compound & symmetry & case & theory & remark & result \\
\hline
CoSi & P213 & I migration by the interstitial mechanism, at rest I takes a site of Si and pushes that atom out, under 1 bar of I2, as if the solution stayed dilute and no compound formed & RPBE + harmonic transition-state theory on rescaled r2SCAN geometries and vibrations & not checked against measurements; the small cell strains the interstitial, raising its energy; the small cell strains the saddle, raising its energy; one saddle of the network is mostly a move of host atoms, with an assumed prefactor & base-10 logarithm of the permeability in atoms per meter per second at 100 °C -167.7; base-10 logarithm of the permeability in atoms per meter per second at 400 °C -85.8; base-10 logarithm of the permeability in atoms per meter per second at 800 °C -47.8 \\
clean Pd(111) single-crystal surface & - & ordered monolayer of the phosphonic acid C10H6F17O3P (R-PO(OH)2 → RPO3H* + ½ H2, R = 1H,1H,2H,2H-perfluorodecyl), packing density 3.05 molecules/nm², 1 per supercell & rev-vdW-DF2 & this kind of calculation missed its lab check; r2SCAN+rVV10's magnetism here may be an artefact; such changes were mostly too negative & change in work function after coating (Δφ) 0.44 eV \\